Simulation summary

According to HSE06, interstitial H near the interface of pseudomorphic Si0.5Ge0.5 on Si(001) (0.0 Å into the Si from interface 1, bonded to 1 Ge + 1 Si at charge +1, bonded to 1 Si at charge -1) (remark: one site in one model; this method missed its lab check) has an isotropic hyperfine coupling constant A_iso of the 73Ge nucleus with the most spin density, charge state 0 of -38.2 MHz.
According to HSE06, a Ge dangling bond backed by two Si and one Ge near the interface of SiO2 on relaxed Si0.75Ge0.25(001) (z = 0.9 Å into Si0.75Ge0.25, with z = 0 at interface 1) (remark: one site in one model; this method missed its lab check) has an isotropic hyperfine coupling constant A_iso of the 73Ge nucleus with the most spin density, charge state 0 of -144.0 MHz.
According to HSE06, missing O atom near the interface of a GeO2 film on Ge(001) (4.9 Å from interface 2 in a-GeO2, coordinated by 2 Ge) (remark: one site in one model; this method missed its lab check) has an isotropic hyperfine coupling constant A_iso of the 73Ge nucleus with the most spin density, charge state -1 of -669.7 MHz.
At the HSE06 level, a Ge DB (Ge_2Si back-bonded) near SiO2/relaxed Si0.25Ge0.75(001) (z = 0.5 Å into Si0.25Ge0.75, with z = 0 at interface 2) (remark: one site in one model; this method missed its lab check) shows an isotropic hyperfine coupling constant A_iso of the 73Ge nucleus with the most spin density, charge state 0 of -166.3 MHz.